Relaxed structures from a DFT study of these cases:
- dicarbonyl(cyclopentadienyl)cobalt adsorbed on a full inhibitor layer of butanethiol (bound by BuSH → C4H9S* + ½ H2; 6.1 per nm²) on bare Cu(111)
- the reaction [C4H9S]* + CoCp(CO)2 → C5H5* + [C4H9S]Co(CO)2 (CoCp(CO)2 = dicarbonyl(cyclopentadienyl)cobalt) at a full inhibitor layer of butanethiol (bound by BuSH → C4H9S* + ½ H2; 6.1 per nm²) on bare Cu(111)
- the reaction CoCp(CO)2 → Co(C5H5)(CO)* + CO* (CoCp(CO)2 = dicarbonyl(cyclopentadienyl)cobalt) at a full inhibitor layer of butanethiol (bound by BuSH → C4H9S* + ½ H2; 6.1 per nm²) on bare Cu(111)
- the reaction CoCp(CO)2 → Co(CO)2* + C5H5* (CoCp(CO)2 = dicarbonyl(cyclopentadienyl)cobalt) at a full inhibitor layer of butanethiol (bound by BuSH → C4H9S* + ½ H2; 6.1 per nm²) on bare Cu(111)
- dicarbonyl(cyclopentadienyl)cobalt adsorbed on a full inhibitor layer of butanethiol (bound by BuSH → C4H9S* + ½ H2; 6.1 per nm²), less one molecule per cell, on bare Cu(111)
- the reaction CoCp(CO)2 → Co(C5H5)(CO)* + CO* (CoCp(CO)2 = dicarbonyl(cyclopentadienyl)cobalt) at a full inhibitor layer of butanethiol (bound by BuSH → C4H9S* + ½ H2; 6.1 per nm²), less one molecule per cell, on bare Cu(111)
- the reaction [C4H9S]* + CoCp(CO)2 → [C4H9S]Co(C5H5)(CO)* + CO (CoCp(CO)2 = dicarbonyl(cyclopentadienyl)cobalt) at a full inhibitor layer of butanethiol (bound by BuSH → C4H9S* + ½ H2; 6.1 per nm²), less one molecule per cell, on bare Cu(111)

They can include metastable forms and reference structures, such as a clean host or a free molecule. Learned potentials proposed many of the starting structures, and made any amorphous part.

A slab (C39CoCu108H77O2S8, net moment 1.8 μB), relaxed in r2SCAN+rVV10 with the first 54 atoms held:
235
Lattice="13.0813 0 0 -6.5407 11.3288 0 0 0 30" pbc="T T F"
Cu 2.907 0 6
Cu 7.267 0 6
Cu 11.628 0 6
Cu 0.727 1.259 6
Cu 5.087 1.259 6
Cu 9.448 1.259 6
Cu -1.454 2.518 6
Cu 2.907 2.518 6
Cu 7.267 2.518 6
Cu 0.727 3.776 6
Cu 5.087 3.776 6
Cu 9.448 3.776 6
Cu -1.454 5.035 6
Cu 2.907 5.035 6
Cu 7.267 5.035 6
Cu -3.634 6.294 6
Cu 0.727 6.294 6
Cu 5.087 6.294 6
Cu -1.454 7.553 6
Cu 2.907 7.553 6
Cu 7.267 7.553 6
Cu -3.634 8.811 6
Cu 0.727 8.811 6
Cu 5.087 8.811 6
Cu -5.814 10.07 6
Cu -1.453 10.07 6
Cu 2.907 10.07 6
Cu 1.454 0 8.056
Cu 5.814 0 8.056
Cu 10.174 0 8.056
Cu -0.727 1.259 8.056
Cu 3.634 1.259 8.056
Cu 7.994 1.259 8.056
Cu 1.454 2.518 8.056
Cu 5.814 2.518 8.056
Cu 10.174 2.518 8.056
Cu -0.727 3.776 8.056
Cu 3.634 3.776 8.056
Cu 7.994 3.776 8.056
Cu -2.907 5.035 8.056
Cu 1.454 5.035 8.056
Cu 5.814 5.035 8.056
Cu -0.727 6.294 8.056
Cu 3.634 6.294 8.056
Cu 7.994 6.294 8.056
Cu -2.907 7.553 8.056
Cu 1.454 7.553 8.056
Cu 5.814 7.553 8.056
Cu -5.087 8.811 8.056
Cu -0.727 8.811 8.056
Cu 3.634 8.811 8.056
Cu -2.907 10.07 8.056
Cu 1.454 10.07 8.056
Cu 5.814 10.07 8.056
Cu 2.169 1.243 10.131
Cu 6.529 1.246 10.124
Cu 10.884 1.238 10.142
Cu -0.013 2.495 10.071
Cu 4.364 2.529 10.123
Cu 8.709 2.513 10.094
Cu 10.897 3.747 10.09
Cu 2.182 3.76 10.092
Cu 6.508 3.753 10.126
Cu -0.025 5.026 10.108
Cu 4.35 5.029 10.146
Cu 8.722 5.021 10.097
Cu -2.188 6.291 10.091
Cu 2.182 6.294 10.05
Cu 6.519 6.303 10.115
Cu 0.001 7.53 10.085
Cu 4.357 7.514 10.132
Cu 8.719 7.53 10.093
Cu -2.186 8.802 10.132
Cu 2.174 8.794 10.14
Cu 6.535 8.8 10.125
Cu -4.358 10.066 10.093
Cu -0.003 10.066 10.094
Cu 4.365 10.06 10.098
Cu -2.179 11.319 10.101
Cu 2.179 11.31 10.086
Cu 6.536 11.307 10.108
Cu 5.113 1.293 12.148
Cu 9.441 1.258 12.146
Cu -1.441 2.548 12.134
Cu 9.461 3.722 12.138
Cu 0.718 3.758 12.09
Cu 2.863 5.007 12.139
Cu 7.286 5.029 12.064
Cu -3.621 6.316 12.143
Cu 0.707 6.252 12.141
Cu -1.438 7.475 12.138
Cu -3.614 8.793 12.136
Cu 0.723 8.783 12.141
Cu 5.113 8.773 12.134
Cu -5.804 10.102 12.133
Cu 2.9 10.116 12.12
Cu -3.633 11.27 12.145
Cu 0.733 11.266 12.126
Cu 0.741 1.271 12.159
Cu 2.892 2.559 12.151
Cu 7.253 2.594 12.159
Cu -1.445 5.012 12.154
Cu 2.904 7.498 12.2
Cu 7.27 7.473 12.163
Cu -1.445 10.11 12.152
Cu 5.089 11.26 12.186
Cu 5.068 3.805 12.316
Cu 5.112 6.265 12.275
C 2.071 6.158 13.511
S 3.725 1.033 13.918
S 12.339 1.229 13.923
S 7.894 1.266 13.884
S 10.077 5 13.93
S 7.998 8.735 13.896
S -0.789 8.776 13.907
S 3.725 9.019 13.907
H 7.393 4.516 14.307
S 5.093 5.146 14.305
H 2.09 3.407 14.645
O 2.146 6.292 14.694
C 6.792 5.08 15.025
H 7.178 6.103 15.041
H -1.15 11.006 15.005
H -1.093 4.101 15.078
H 5.648 9.777 15.136
H 9.851 0.748 15.192
H 1.273 1.487 15.221
H -1.15 5.878 15.183
H -3.674 7.352 15.248
H 1.168 8.114 15.164
H -3.11 9.026 15.238
C 4.809 0.535 15.337
H 9.374 2.444 15.332
C -1.737 4.959 15.28
C 0.395 8.858 15.335
H 0.857 9.847 15.287
C 0.357 0.921 15.381
C 9.003 1.416 15.358
C -3.991 8.393 15.354
C 4.844 9.083 15.378
H -5.93 11.187 15.357
H 5.504 1.369 15.454
H 5.262 8.075 15.455
C 2.251 3.599 15.697
H 4.249 2.707 16.057
H 0.497 4.835 16.263
Co 3.335 5.337 16.25
H 7.769 3.774 16.403
C 6.888 4.423 16.401
C 3.397 3.223 16.45
H 3.639 10.46 16.507
C 4.024 0.257 16.61
H 3.119 0.864 16.638
C 8.24 1.097 16.631
H 7.278 1.614 16.62
H -0.662 2.376 16.581
H 6.025 3.772 16.568
C 1.4 4.334 16.559
C -2.456 4.858 16.617
H -3.236 5.625 16.646
H -0.938 7.704 16.561
C -4.734 8.647 16.649
C -0.339 8.618 16.64
C 4.101 9.476 16.639
H -2.854 10.548 16.611
H 8.011 0.026 16.66
C -0.337 1.333 16.663
H 10.102 3.899 16.658
H 7.431 8.052 16.666
H -5.05 9.695 16.691
H 11.838 0.736 16.799
H 3.283 8.771 16.81
H -1.051 9.428 16.814
C 7.011 5.413 17.549
H 7.964 5.941 17.452
H 6.234 6.173 17.451
C 3.884 6.418 17.519
H 1.452 1.839 17.726
H 1.244 7.614 17.695
H 5.817 10.24 17.689
H 5.217 1.581 17.802
C 3.239 3.697 17.772
H -0.816 4.204 17.85
C 1.996 4.396 17.835
H -1.013 5.937 17.799
H -3.512 7.304 17.808
C 0.615 8.503 17.826
H 1.301 9.358 17.825
C 5.033 9.497 17.849
H 0.976 0.166 17.916
C 4.852 0.549 17.86
H 9.993 1.052 17.889
C 0.586 1.19 17.87
C 8.993 1.496 17.895
H 9.148 2.579 17.886
C -1.568 4.994 17.85
C -3.895 8.326 17.883
H 5.547 8.537 17.92
H -3.007 8.963 17.904
H -0.791 11.251 17.871
H 3.944 3.589 18.581
O 4.075 6.795 18.598
H 1.608 4.922 18.695
C 6.929 4.755 18.916
H 7.721 4.014 19.044
H 5.972 4.244 19.043
H 8.076 0.025 19.205
C 4.071 0.369 19.154
H 3.207 1.037 19.179
C 8.249 1.104 19.164
C -0.093 1.536 19.188
H 7.276 1.596 19.213
H -0.444 2.57 19.187
C -2.357 4.925 19.152
H -3.151 5.675 19.188
H -0.826 7.618 19.196
H 7.536 7.821 19.196
C -0.111 8.445 19.164
C -4.681 8.489 19.176
C 4.309 9.777 19.158
H 3.857 10.769 19.16
H 10.255 3.946 19.272
H 3.515 9.049 19.329
H -0.672 9.366 19.346
H -5.057 9.511 19.281
H -2.839 10.676 19.262
H 12.126 0.892 19.374
H 7.022 5.485 19.723
H 4.693 0.589 20.025
H 0.595 1.422 20.028
H -1.707 5.084 20.015
H -4.064 8.269 20.05
H 0.59 8.313 19.991
H 4.996 9.723 20.006
H 8.811 1.383 20.058

A slab (C38CoCu108H77OS8), relaxed in r2SCAN+rVV10 with the first 54 atoms held:
233
Lattice="13.0813 0 0 -6.5407 11.3288 0 0 0 30" pbc="T T F"
Cu 2.907 0 6
Cu 7.267 0 6
Cu 11.628 0 6
Cu 0.727 1.259 6
Cu 5.087 1.259 6
Cu 9.448 1.259 6
Cu -1.454 2.518 6
Cu 2.907 2.518 6
Cu 7.267 2.518 6
Cu 0.727 3.776 6
Cu 5.087 3.776 6
Cu 9.448 3.776 6
Cu -1.454 5.035 6
Cu 2.907 5.035 6
Cu 7.267 5.035 6
Cu -3.634 6.294 6
Cu 0.727 6.294 6
Cu 5.087 6.294 6
Cu -1.454 7.553 6
Cu 2.907 7.553 6
Cu 7.267 7.553 6
Cu -3.634 8.811 6
Cu 0.727 8.811 6
Cu 5.087 8.811 6
Cu -5.814 10.07 6
Cu -1.453 10.07 6
Cu 2.907 10.07 6
Cu 1.454 0 8.056
Cu 5.814 0 8.056
Cu 10.174 0 8.056
Cu -0.727 1.259 8.056
Cu 3.634 1.259 8.056
Cu 7.994 1.259 8.056
Cu 1.454 2.518 8.056
Cu 5.814 2.518 8.056
Cu 10.174 2.518 8.056
Cu -0.727 3.776 8.056
Cu 3.634 3.776 8.056
Cu 7.994 3.776 8.056
Cu -2.907 5.035 8.056
Cu 1.454 5.035 8.056
Cu 5.814 5.035 8.056
Cu -0.727 6.294 8.056
Cu 3.634 6.294 8.056
Cu 7.994 6.294 8.056
Cu -2.907 7.553 8.056
Cu 1.454 7.553 8.056
Cu 5.814 7.553 8.056
Cu -5.087 8.811 8.056
Cu -0.727 8.811 8.056
Cu 3.634 8.811 8.056
Cu -2.907 10.07 8.056
Cu 1.454 10.07 8.056
Cu 5.814 10.07 8.056
Cu 2.17 1.245 10.134
Cu 6.538 1.245 10.133
Cu 10.881 1.246 10.144
Cu -0.013 2.497 10.066
Cu 4.359 2.524 10.114
Cu 8.713 2.513 10.11
Cu 2.188 3.744 10.085
Cu 6.518 3.743 10.126
Cu 10.893 3.751 10.09
Cu -0.035 5.023 10.081
Cu 4.366 5.024 10.106
Cu 8.728 5.024 10.096
Cu -2.19 6.298 10.089
Cu 2.186 6.298 10.077
Cu 6.519 6.301 10.111
Cu 4.36 7.527 10.115
Cu 8.715 7.527 10.102
Cu -0.01 7.552 10.068
Cu -2.196 8.809 10.137
Cu 2.172 8.806 10.135
Cu 6.525 8.803 10.136
Cu -4.365 10.062 10.086
Cu 0.001 10.067 10.106
Cu 4.363 10.066 10.11
Cu -2.175 11.318 10.095
Cu 2.185 11.31 10.11
Cu 6.538 11.312 10.104
Cu 5.111 1.291 12.134
Cu -1.429 2.576 12.132
Cu 0.732 3.791 12.063
Cu -1.434 5.032 12.133
Cu 2.867 5.02 12.073
Cu 7.299 5.025 12.051
Cu 0.725 6.26 12.058
Cu -1.436 7.493 12.125
Cu -3.64 8.786 12.144
Cu -5.817 10.112 12.138
Cu -3.644 11.258 12.118
Cu 0.732 11.277 12.145
Cu 0.733 1.286 12.153
Cu 9.45 1.264 12.176
Cu 2.888 2.573 12.184
Cu 7.262 2.586 12.196
Cu 9.472 3.739 12.155
Cu 5.071 3.796 12.248
Cu -3.608 6.307 12.168
Cu 5.083 6.271 12.22
Cu 2.879 7.457 12.158
Cu 7.26 7.464 12.166
Cu 0.734 8.77 12.151
Cu 5.084 8.774 12.165
Cu -1.454 10.12 12.16
Cu 2.905 10.11 12.161
Cu 5.091 11.279 12.168
S 3.658 1.125 13.876
S 7.954 1.268 13.948
S 12.305 1.255 13.917
S 7.902 8.768 13.901
S -0.766 8.851 13.906
S 3.566 8.869 13.906
S 10.141 5.021 13.974
H 7.425 4.904 14.244
H 1.388 5.022 14.181
S 5.026 5.114 14.22
H -0.811 4.332 14.912
C 6.688 5.182 15.008
H -1.041 6.092 15.005
H 1.299 1.378 15.148
H 5.095 10.282 15.075
H 5.516 0.34 15.19
H 2.66 2.93 15.224
C 1.738 4.952 15.205
C -1.517 5.123 15.171
H -3.554 7.567 15.194
H -3.234 9.311 15.211
H 9.878 0.801 15.326
H 6.87 6.228 15.267
C -4.012 8.553 15.324
H 1.213 8.569 15.251
C 4.646 9.323 15.338
H 0.652 10.227 15.251
C 0.318 0.974 15.388
C 4.736 1.077 15.382
H 5.2 2.066 15.425
H 5.433 8.569 15.377
C 0.325 9.191 15.359
C 9.016 1.455 15.471
H 9.369 2.491 15.451
H -6.123 11.219 15.48
H 7.032 3.263 15.825
C 2.39 3.814 15.781
Co 3.638 5.493 15.889
H 1.18 6.917 16.06
C 6.756 4.247 16.203
C 1.642 5.956 16.183
H -0.309 2.692 16.506
C 3.943 0.777 16.638
C -0.286 1.604 16.628
H 5.746 4.146 16.614
C -2.075 4.971 16.572
H -0.994 7.995 16.564
H 7.487 7.96 16.646
C -4.763 8.672 16.634
C -0.444 8.941 16.645
C 3.87 9.391 16.637
H 3.067 10.129 16.553
H -3.005 11.089 16.595
H 7.92 0.082 16.701
C 8.255 1.121 16.745
H 11.753 1.285 16.728
H 3.079 1.44 16.69
H 10.594 3.961 16.668
H -2.921 5.656 16.677
H -5.215 9.667 16.707
H 7.348 1.721 16.817
C 4.752 6.373 16.8
H 3.384 8.427 16.814
H -1.21 9.714 16.754
C 2.691 4.104 17.127
H 8.665 4.215 17.201
C 7.696 4.691 17.329
H 7.875 5.768 17.256
C 2.263 5.451 17.371
O 5.498 6.869 17.54
H -0.669 6.208 17.642
H -0.27 4.513 17.671
C -1.11 5.211 17.725
H 5.72 9.182 17.714
H 1.483 1.701 17.831
H 3.203 3.468 17.833
H -3.38 7.459 17.75
H 1.131 8.067 17.83
C 4.787 9.738 17.81
H 5.057 10.795 17.753
H 0.658 0.162 17.922
H 5.642 0.277 17.87
H 10 0.719 17.937
C 4.784 0.957 17.899
C 0.494 1.245 17.89
H 5.207 1.969 17.898
C -3.879 8.429 17.853
C 0.438 8.91 17.891
H -3.079 9.174 17.881
H 1.069 9.802 17.912
C 9.093 1.323 18.007
H 9.426 2.365 18.06
H 2.374 5.987 18.303
C 7.152 4.369 18.714
H 6.89 3.313 18.791
H 6.252 4.948 18.923
C -1.823 5.077 19.066
C 3.993 0.737 19.183
C -0.185 1.7 19.174
H -0.291 2.786 19.197
H -2.273 4.086 19.175
H -2.629 5.81 19.157
H 7.627 7.705 19.155
H -1.009 7.938 19.187
C -4.671 8.467 19.153
C -0.365 8.821 19.182
C 4.164 9.429 19.163
H -3.031 11.085 19.189
C 8.35 0.961 19.288
H 11.896 1.268 19.272
H 3.206 1.485 19.298
H 3.978 8.357 19.26
H -5.158 9.438 19.285
H -1.007 9.695 19.309
H 3.212 9.946 19.294
H 1.512 11.24 19.296
H 7.441 1.55 19.409
H 7.886 4.586 19.495
H -1.139 5.225 19.904
H -4.027 8.298 20.019
H 4.821 9.729 19.982
H 4.639 0.797 20.062
H 0.392 1.403 20.052
H 0.291 8.76 20.053
H 8.976 1.131 20.167
